Computed values

MoW₃V₃ in P1̄, #2 / PBEsol / θD from the mean sound velocity 371.3 K
Y2Cu4GaAl3 in C222, Si substituting for Al (4-fold site), 1 in 9 / PBEsol / D(E) averaged from about 0.4 eV below to about 0.4 eV above EF 0.467 states/eV per atom
Ca4S3 in R-3m / PBEsol / E_form -1.87 eV atom⁻¹
NaBH₃ in P1̄, #2, (100) surface plane, film 14.3 angstroms in thickness / TM (remark: doubtful: it includes the strain energy of another functional's geometry) / surface energy γ 1.24 J m-2